First-principles data

formula  space group  system  method  remark  result
Ga4Sb3As  I-42m, #121  Cu interstitial defect  a hydrogen-like model (on r2SCAN+rVV10's band mass)  a hydrogen-like estimate  donor transition level below the conduction band minimum 0.00 eV; depth of the defect's deepest level from the nearer band edge 0.00 eV
BiTeO4  Cc  -  r2SCAN+rVV10  -  magnetization M 0.00 μ_B/atom
TiSnO4  P-421m  -  r²SCAN  -  modulus of rigidity 107 GPa; Young's modulus 275 GPa
Zr6O  P-31m  (11-21) surface  r²SCAN  -  surface energy 1.84 J m-2
Cu7Pt3  C2/m, #12  -  r²SCAN  -  enthalpy of formation -0.16 eV/atom
In4CdAs4Se  R3m, #160  H interstitial defect  a hydrogen-like model (on r2SCAN+rVV10's band mass)  a hydrogen-like estimate  depth of the defect's deepest level from the nearer band edge 0.00 eV; donor transition level below the conduction band minimum 0.00 eV
Zr7TiO16  P1  -  r²SCAN  -  crystal density 5.78 g/cm^3; E_hull (compound itself excluded from the hull) 35 meV per atom; E_coh 7.40 eV/atom
Mn2Fe3  C2/c  (20-1) surface  r²SCAN  -  WF 4.48 eV
GaVF6  R-3  -  r2SCAN+rVV10  -  incompressibility 46 GPa
V4Ta11  P42/mnm, #136  B interstitial defect  r²SCAN  -  B binding energy (one added atom) -0.03 eV; volume occupied by a single inserted B atom 7.8 Å3; M_tot(host cell + one B atom) − M_tot(host cell) 0.00 μB
AlGa2InO6  Cm, #8  -  HSE  -  calculated smallest direct gap 4.11 eV
C49-TiSi2  -  -  r²SCAN  -  crystal elongation from the Wulff construction 1.03; equilibrium morphology flatness 1.06; largest {hkl} Wulff area fraction 24 %; area-weighted mean surface energy from the Wulff construction 1.69 J m-2; energy of formation for a particle 5 nanometres in size -0.360 eV/atom; particle sphericity from the Wulff construction 0.96
BeCd3O4  Pmn21, #31  -  an optimally tuned hybrid (PBE-based)  -  tuned SR EXX fraction 25.5 %; spread of the Wannier function used for tuning 1.79 Å²
Al2MgCa4Si3O14  P1, #1  -  r²SCAN  -  volume per atom 12.6 Å³ per atom
SnPd7Sb2  P21/m, #11  -  r²SCAN  -  crystal density 10.88 g/cm^3; E_hull (compound itself excluded from the hull) 52 meV per atom; E_coh 4.13 eV/atom; Fermi-level density of states 0.37 per eV per atom
Ga2SrTe4 (010) surface  Cccm, #66  -  r²SCAN  -  surface energy 0.33 J m-2